With DFT (PBEsol), we obtain for V3Mn2ReCo3Pt3 [P-1] ((100) biaxial strain, ε = +1.5%) (remark: doubtful) a net moment of 0.28 μB/atom.

With EAM (force field), we obtain for Ta2W3Ti2 [R-3m] a bulk modulus of 203 GPa.

Calculations on C6H2B2F2Se4 [P-1] with PET-MAD-S 1.6+D3(BJ) (machine-learned potential) (remark: without LO-TO splitting) yield a top optical phonon of 3127 cm-1.

With DFT (PBEsol), we obtain for InAlO3 [P63/mmc] an elastic constant C33 of 318.1 GPa, an elastic constant C44 of 115.0 GPa, a Poisson's ratio (Hill average) of 0.299, a longitudinal speed of sound in a polycrystal of 7.434 km/s, a transverse speed of sound in a polycrystal of 3.978 km/s and an elastic Debye temperature of 596.0 K.

With DFT (r2SCAN), we obtain for Ba2Ag6In [P-3m1] a volume of 25.0 Å³/atom.

With DFT (PBEsol), we obtain for ZnCdSb8 [P-1] a calculated band gap of 0.00 eV.

Calculations on β-tungsten monoboride [Cmcm] with DFT (r2SCAN) yield a longest distance from W to its first shell of neighbours of 2.482 Å.

Calculations on C18H10S4 [P-1] (under 8 GPa pressure) with r2SCAN+D3(BJ) yield a volume of 9.1 Å³/atom.

Calculations on W2NiC2 [P4/mbm] with DFT (PBE) yield an energy of formation of 0.38 eV/atom.

Calculations on gold monosulfide (AuS) [Fm-3m] with rev-vdW-DF2 yield a density of states within about 0.2 eV of the Fermi level of 0.465 states/eV per atom, a mean Fermi velocity of 9.891 10⁵ m/s and an energy relative to the P21/c structure of 169.9 meV/atom.

With r2SCAN+rVV10, we obtain for W2TiMoTe8 [P3m1] (uniaxial strain ∥ [1-100]: +0.8%) a density of states within about 0.4 eV of the Fermi level of 0.220 states/eV per atom, an energy relative to the unstrained cell of 0.484 meV/atom and a uniaxial stress, positive in tension of 0.823 GPa.

With optB88-vdW, we obtain for KTlZn2Bi2 [P-3m1] a density of states within about 0.2 eV of the Fermi level of 0.065 states/eV per atom.

Calculations on Ag5Al2 [I4/mmm] (under 5 GPa pressure) with DFT (r2SCAN) yield a density of 8.883 g/cm³, a mean distance to the nearest neighbour of 2.699 Å, a shortest distance from Al to its first shell of neighbours of 2.675 Å, a longest distance from Al to its first shell of neighbours of 2.686 Å and a change in volume of -4.125 %.

With DFT (r2SCAN), we obtain for HgIn4Sb4Se [R3m] (uniaxial strain ∥ [11-20]: +1.6%, transverse dimensions constant) a mean distance to the nearest neighbour of 2.777 Å, a shortest distance from Se to its first shell of neighbours of 2.622 Å and a longest distance from Se to its first shell of neighbours of 2.853 Å.

Experimentally, unstrained Co (hexagonal, P63/mmc) has a = 2.507, c = 4.069 Å. Experimentally, unstrained Co (α, hexagonal, P63/mmc) has a density of 8.9 g/cm³. Calculations on hcp cobalt (uniaxial strain ∥ [1-100]: -1.6%) with DFT (PBEsol) yield a lattice constant a of 2.427 Å, a lattice constant c of 3.971 Å, a density of 9.551 g/cm³, a mean distance to the nearest neighbour of 2.427 Å, a shortest distance from Co to its first shell of neighbours of 2.427 Å and a longest distance from Co to its first shell of neighbours of 2.470 Å.

With PET-OMat-S (machine-learned potential), we obtain for CaPtAl4Ge2 [R-3m] a lowest optical phonon at the zone centre (negative if imaginary) of 70.39 cm⁻¹.

Calculations on SrZrIrAl [F-43m] with hybrid DFT (HSE06) yield a volume of 19.3 Å³/atom.

Calculations on CaHfPb2O6 [P4mm] with hybrid DFT (HSE06) yield a density of 8.329 g/cm³, a mean distance to the nearest neighbour of 2.138 Å, a lattice constant a of 4.113 Å and a lattice constant c of 8.589 Å.

With DFT (r2SCAN), we obtain for V6WPd [Cmmm] a calculated band gap of 0.00 eV.

Calculations on Ca2Mg2AgAu3Zn2 [C2] (lattice parameters set to Sr2Mg2AgAu3Zn2 values) with DFT (PBEsol) yield a density of states within about 0.2 eV of the Fermi level of 0.419 states/eV per atom.

Calculations on Ba6MgPbO2 [Fm-3m] with DFT (PBEsol) yield a density of states within about 0.2 eV of the Fermi level of 0.973 states/eV per atom.

With DFT (r2SCAN), we obtain for Co2Pt [P-3m1] (+2% equibiaxial strain in (0001), other strain components zero) a density of states within about 0.2 eV of the Fermi level of 0.760 states/eV per atom, a mean Fermi velocity of 4.187 10⁵ m/s, a spin polarisation near the Fermi level of -60.51 % and a largest spin moment on one atom of 2.098 μB.

Calculations on Ta4CdC3 [P63/mmc] with DFT (r2SCAN) yield a volume of 13.3 Å³/atom.

With PBEsol+DMFT, we obtain for Co2AuCuN [P4/mmm] (remark: not the ground state) a largest lasting moment of a d shell in the paramagnet of 0.898 μB, a largest instantaneous moment of a d shell of 1.586 μB and a mass enhancement of the quasiparticles of 3.256.